{"compound": "CuGaInO4", "space_group": "Cm, #8", "method": "SevenNet-l3i5 (machine-learned potential)", "average volume per atom [Å³/atom]": 12}
{"compound": "AlPdPt2", "space_group": "P4/mbm, #127", "method": "DFT-r2SCAN", "density of states within about 0.4 eV of the Fermi energy [states/eV per atom]": 0.588}
{"compound": "Co3IrNi2", "space_group": "P3m1, #156", "method": "DFT (LDA)", "remark": "doubtful: it includes the strain energy of another functional's geometry", "formation enthalpy [eV atom⁻¹]": 0.1}
{"compound": "CoPd2PtNi8B4", "space_group": "Cm", "method": "DFT-PBEsol", "formation enthalpy [eV atom⁻¹]": -0.2}
{"compound": "Ag5Nb2Pd3Pt2", "space_group": "Cm, #8", "method": "DFT-r2SCAN", "average volume per atom [Å³/atom]": 16}
{"compound": "Al2GaInN5Sc", "space_group": "C222_1, #20", "method": "DFT-HSE06", "formation enthalpy [eV atom⁻¹]": -1.0}
{"compound": "Li2PtBr6", "space_group": "P-31m", "system": "sheet, 2 layers", "method": "HSE06+D3", "calculated smallest valence-to-conduction band gap at the same k-point [eV]": 3.075}
{"compound": "HfAuIn", "space_group": "I4/mmm", "method": "PET-OMat-S (machine-learned potential)", "formation enthalpy [eV atom⁻¹]": -0.4}
{"compound": "Cu2Li2S4Ti", "space_group": "I-42m, #121", "method": "DFT-PBEsol", "elastic stiffness c13 [GPa]": 28.44, "elastic stiffness c33 [GPa]": 56.00, "elastic stiffness c44 [GPa]": 9.90, "Poisson's ratio (Voigt–Reuss–Hill average)": 0.320, "longitudinal sound speed in the polycrystalline material [km/s]": 4.713, "isotropic aggregate VS [km/s]": 2.427}
{"compound": "MnPt2Zn8", "space_group": "Immm", "method": "DFT-r2SCAN", "remark": "not the ground state", "density of states within about 0.4 eV of the Fermi energy [states/eV per atom]": 0.310, "DOS spin polarization near EF [%]": -10.11, "highest spin magnetic moment among all atomic sites [μ_B]": 3.784}
{"compound": "Al2Cu2STe3", "space_group": "C2, #5", "system": "P_S, site fraction 1/4", "method": "DFT-r2SCAN", "calculated largest spacing between adjacent energy levels near the Fermi level [eV]": 1.398, "calculated energy gap between occupied and unoccupied states [eV]": 0.000}
{"compound": "TiPdIn", "space_group": "P63/mmc", "system": "neutral Pd-on-Ti antisite, 36-atom cell, from the pure elements", "method": "MACE-MPA-0 (machine-learned potential)", "E_f [eV]": -0.3}